| Crystal | Symmetry | System | Theory | Result |
|---|---|---|---|---|
| (1 0 1)-oriented tetragonal Fe6CoSi surface | P4/mmm | terminated by a half layer of Fe over 2 Fe and CoSi | DFT (r2SCAN) | local moment on the iron atoms nearest the surface 2.88 μ_B; local moment on the cobalt atoms nearest the surface 1.97 μ_B |
| (0 0 1)-oriented orthorhombic VCrB3 surface | Cmcm | terminated by VCrB3 over VCrB3 | DFT (r2SCAN) | local moment on the chromium atoms nearest the surface 2.37 μ_B |
| Ba3CaIr2O9 | P-3m1 | (01-12) surface, ending in half a plane of O over BaIr | DFT (r2SCAN) | local moment on the iridium atoms nearest the surface 0.63 μ_B |
| (10-10)-oriented hexagonal Fe6Al2B surface | P-62m | terminated by Fe over Al | DFT (r2SCAN) | local moment on the iron atoms nearest the surface 2.84 μ_B |
| (10-11)-oriented CdI2-type CoBr2 surface | - | terminated by Br over Co | r2SCAN+U+rVV10 | local moment on the cobalt atoms nearest the surface 2.64 μ_B |
| (0 1 0)-oriented double perovskite Sr2YbSbO6 surface | - | terminated by O over O and SrO | DFT (r2SCAN) | local moment on the ytterbium atoms nearest the surface 0.86 μ_B |
| orthorhombic Bi2CoO3(SO4) | Pbcm | (1 2 1)-oriented surface, terminated by O over Co (out of CoO), O (out of CoO) and BiO | r2SCAN+U+rVV10 | local moment on the cobalt atoms nearest the surface 2.47 μ_B |
| (0 0 1)-oriented tetragonal Y2FeGaC surface | P4/mmm | terminated by a half layer of FeGa over Y2C | DFT (r2SCAN) | local moment on the iron atoms nearest the surface 2.48 μ_B |
| (0 0 1)-oriented YbCrO3 orthochromite surface | - | terminated by 2 O over O | DFT (r2SCAN) | local moment on the ytterbium atoms nearest the surface 0.76 μ_B; local moment on the chromium atoms nearest the surface 2.01 μ_B |
| (0 0 1)-oriented monoclinic YFeSi2 surface | P21/m | terminated by Si over Y | DFT (r2SCAN) | local moment on the iron atoms nearest the surface 0.73 μ_B |
| MnRh | Pm-3m | (110) surface, ending in MnRh over MnRh | DFT (r2SCAN) | local moment on the manganese atoms nearest the surface 4.09 μ_B |
| (1 1 0)-oriented tetragonal Zr4Cr4Si7 surface | I4/mmm | terminated by 0.5 Si (out of 3 Si) over a half layer of Cr, 2.5 Si (out of 3 Si) and 2 Si | DFT (r2SCAN) | local moment on the chromium atoms nearest the surface 2.87 μ_B |